Within r2SCAN+SOC, the point defect Hg_Zn in ZnIr4La2Ge3 in P-4m2, no. 115 (1 out of 4) is found to have a DOS near EF (about ±0.4 eV) of 0.501 states/eV per atom. In5Ir2 in C2/c, no. 15 was studied in GGA-PBEsol (remark: without LO-TO splitting), where its maximum zone-center phonon frequency (no LO-TO splitting) equals 224 cm-1. Within HSE, the point defect Mn_Ru in RuLaBa2O6 in P-1, no. 2 (1 out of 4) (remark: not the ground state; doubtful: it includes the strain energy of another functional's geometry) is found to have a substitution energy of 0.2 eV. Within r²SCAN, CdSn2TeS2 in Cmcm, no. 63 is found to have a D_calc of 5.611 g/cm3, an average nearest-neighbor distance ⟨dNN⟩ of 2.647 Å, a lattice constant a of 6.078 Å, a lattice constant b of 17.40 Å, a unit-cell parameter c of 6.063 Å and a S–neighbour distance averaged over the 6 closest atoms of 2.957 Å. Within GGA-PBEsol, HfMg2O4 (010) in C2/m, no. 12 (8.2 Å thin film) is found to have a VBM depth below vacuum of 4.4 eV. A neutral Ga-on-N antisite (site 2 of 7) in Ga6AlN7 in Cm (28-atom cell) was studied in GGA-PBEsol (remark: doubtful: the moment doesn't fit the electron count, so bands are partly filled on this k-mesh), where its net spin magnetic moment per cell equals 1.389 Bohr magnetons and its largest single-site spin moment (m_max) equals 0.214 Bohr magnetons. Ga3PAs2 (100) in C2, no. 5 (5.9 Å thin film) was studied in r²SCAN, where its specific surface energy equals 0.8 J m-2. Within r2SCAN+D3(BJ)-ATM, the point defect W_Ta (site 1 of 3) in Nb2Ta3TiC3 in P3m1, no. 156 (1 out of 12) is found to have a DOS near EF (about ±0.4 eV) of 0.421 states/eV per atom. Within r²SCAN, RbBi2 in Fd-3m is found to have a lattice constant a of 9.603 Å. When it is measured, a = 9.609 Å (C15). Within WC, Ge substituting for As in B3As2Sb in I-4m2 (1 in 10) (remark: doubtful: it includes the strain energy of another functional's geometry) is found to have a substitution energy of 0.7 eV. Within GGA-PBEsol, the point defect Sn_Sb (site 2 of 2) in Mg2NaCsSb2 in P4mm, no. 99 (1 out of 8) is found to have a calculated energy separation between the highest filled and lowest empty states of 0.000 eV. Within r2SCAN+rVV10, the point defect V_Si^{0} in ordered Ge0.8Si0.2 in I41/amd, no. 141 (50-atom host supercell) (remark: doubtful) is found to have a net spin magnetic moment per cell of 0.250 Bohr magnetons and a largest single-site spin moment (m_max) of 0.019 Bohr magnetons. Within DFT-LDA, the point defect Pb_Ga (site 1 of 2) in defect chalcopyrite manganese thiogallate (1 out of 10) is found to have a calculated energy separation between the highest filled and lowest empty states of 0.440 eV. Within GGA-PBEsol, P substituting for Si (site 6 of 8) in Sn3GeSi8 in P3m1 (1 in 24) (remark: doubtful) is found to have a net spin magnetic moment per cell of 0.460 Bohr magnetons and a largest single-site spin moment (m_max) of 0.018 Bohr magnetons. Within AM05, a neutral F interstitial in In2GaAl3Sb6 in P-4m2 (24-atom cell) is found to have a calculated largest energy gap near the Fermi level of 0.320 eV and a calculated energy separation between the highest filled and lowest empty states of 0.000 eV. Within GGA-PBEsol, the (001) surface of LiAlH4 in I41/a (13.0 Å film) is found to have a VBM depth below vacuum of 6.4 eV. Within vdW-DF2, an isolated sheet of SnGeSSe3 in Cm, no. 8 (1L) (remark: doubtful) is found to have a VBM depth below vacuum of 6.0 eV. Within PBEsol+DMFT, Al2PtRhLa (100) in P4/nmm, no. 129 (8.7 Å thin film) is found to have a maximum dynamically screened moment of a d shell in the paramagnetic state of 0.054 Bohr magnetons, a maximum instantaneous local moment of a d shell of 1.136 Bohr magnetons and a ratio of the quasiparticle effective mass to the band mass of 1.025. W3P2N in R32 was studied in HSE (remark: doubtful: it includes the strain energy of another functional's geometry), where its enthalpy of formation equals -0.1 eV/atom. Within HSE, Ga2InScN4 (010) in C2/m, no. 12 (4.7 Å thin film) is found to have a calculated VBM–CBM gap of 0.0 eV. Within r²SCAN, the point defect La_i^{0} in In3La9N2 in P-3m1, no. 164 (28-atom host supercell) is found to have a maximum host-atom displacement of 0.814 Å. The point defect H_i^{0} in double perovskite UMgBa2O6 (40-atom host supercell) was studied in r²SCAN, where its calculated largest energy gap near the Fermi level equals 2.115 eV and its calculated energy separation between the highest filled and lowest empty states equals 0.000 eV. Y4ZnAl3 in P4/mmm was studied in GGA-PBEsol, where its DOS near EF (about ±0.4 eV) equals 0.516 states/eV per atom, its Hill shear modulus equals 34.97 GPa, its E_VRH equals 89.64 GPa, its second-order elastic constant C11 equals 92.94 GPa, its second-order elastic constant C12 equals 50.36 GPa and its second-order elastic constant C13 equals 62.59 GPa. MoMnFeGa in F-43m was studied in GGA-PBEsol, where its lowest zone-center optical phonon frequency (negative if imaginary) equals 166.6 cm-1. The point defect Pb_Sc in AlB2-type scandium diboride (1 out of 8) was studied in GGA-PBEsol, where its substitution energy equals 5.9 eV. Within OFR2, Au substituting for Ru in B2 TiRu in Pm-3m (1 in 16) is found to have a DOS near EF (about ±0.4 eV) of 0.432 states/eV per atom. Within r2SCAN+SOC, the point defect S_Bi in La2AsBi in R-3m, no. 166 (1 out of 7) (remark: doubtful: the average over energy may be far from the value at the Fermi level itself, and can even change the other way) is found to have a DOS near EF (about ±0.4 eV) of 0.200 states/eV per atom. Within r²SCAN, Ca3Pd2Ag7 in R-3m is found to have an enthalpy of formation of -0.3 eV/atom. Within HSE, the point defect Co_Ni (5-fold site) in Ni2ScGe3 in Fmmm, no. 69 (1 out of 8) is found to have a DOS near EF (about ±0.4 eV) of 0.387 states/eV per atom. Within GGA-PBEsol, the point defect V_Ag^{0} (site 1 of 2) in AgBa2 in P31m, no. 157 (27-atom host supercell) is found to have a DOS near EF (about ±0.4 eV) of 1.159 states/eV per atom. The point defect V_Al^{0} in Al3Ga2BN6 in R3, no. 146 (48-atom host supercell) was studied in B3LYP, where its calculated largest energy gap near the Fermi level equals 2.379 eV, its calculated energy separation between the highest filled and lowest empty states equals 1.816 eV, its net spin magnetic moment per cell equals 3 Bohr magnetons and its largest single-site spin moment (m_max) equals 0.571 Bohr magnetons. Within rVV10, the point defect I_Te in MoWSe3Te in P-3m1, no. 164 (1 out of 8) (remark: doubtful: the cell isn't fully relaxed) is found to have a calculated largest energy gap near the Fermi level of 0.357 eV and a calculated energy separation between the highest filled and lowest empty states of 0.000 eV.